DFT results

Compound & Space group & Case & Method & Theoretical VBM–CBM gap [eV] \\
\hline
Ti2Br3ClI2 & Pm & +1.5% shear strain between [001] and [010] & HSE06+D3 & 1.59 \\